First-principles data

[rev-vdW-DF2] Mo(CH3NCH2)(N(CH3)2) adsorbed on Mo/Si-terminated tetragonal MoSi2(110): d(Mo–H) in the adsorbate = 2.08 Å, d(C–H) in the adsorbate = 1.15 Å